Computed values

Calculations on a regular O atom near the interface of amorphous Al2O3 on bixbyite In2O3(001) (5.1 Å into the amorphous Al2O3 from interface 2, total charge +1, reaction: O-H → H on another O, sought towards the channel's middle) with r2SCAN + transition-state theory with a kT/h prefactor (remark: one path at one site in one model; the reactants have a lower arrangement; not checked against measurements) yield a log10(k_forward [s⁻¹]), ZPE included, at 125 °C of 8.4 and a log10(k_forward [s⁻¹]), ZPE included, at 400 °C of 10.5.
Calculations on missing O atom near the interface of amorphous SiO₂ with amorphous InGaZnO₄ (6.4 Å into the amorphous InGaZnO4 from interface 1, total charge +2, reaction: H in the O vacancy + H on a nearby anion → the vacancy + H2) with HSE06 + transition-state theory with a kT/h prefactor (remark: one path at one site in one model; the reactants have a lower arrangement; not checked against measurements) yield a log10(k_forward [s⁻¹]), ZPE included, at 125 °C of 1.5 and a log10(k_forward [s⁻¹]), ZPE included, at 400 °C of 6.4.